r2SCAN molecular dynamics gives one impact of a neutral 25 eV Ar atom on α-cristobalite SiO2(101) with 4.9 OCH3 per nm² (incident along the normal, aimed at a point 0.1 Å from the highest Si atom, on a line that passes 1.24 Å from H 1.9 Å above the top and 1.33 Å from C 0.8 Å above the top, slab at 0 K, at the moment of the greatest force on the projectile) (remark: the total energy wasn't well conserved; one trajectory, not a mean) a projectile's kinetic energy of 12.45 eV.
r2SCAN molecular dynamics gives one impact of a neutral 35 eV Ar atom on Si(100)-(2×1) surface with all dimers doubly occupied by Br (one per dimer atom) (normal incidence (polar angle 0°), impact parameter 0.1 Å to the highest atom (Br), 0.10 Å to Br 2.1 Å above the top and 0.70 Å to Si at the top, slab temperature 0 K, depths below the host's topmost atom, negative above) (remark: one trajectory, not a mean) an E_kin,proj(t = 39 fs) of 6.07 eV and an E_kin,proj(t = 51.3 fs) of 6.15 eV.
r2SCAN molecular dynamics predicts that one impact of a neutral 50 eV Ar atom on pristine (100)-oriented Si₀.₅Ge₀.₅ surface with p(2×2)-ordered asymmetric dimers (polar angle 75° from the surface normal, flight line 1.37 Å from Ge 1.4 Å down from the top and 1.78 Å from Si 0.9 Å down from the top, slab temperature 0 K, depth = distance below the highest host atom, negative if above) (remark: one trajectory, not a mean) has an E_kin,proj(t = 201.9 fs) of 47.60 eV.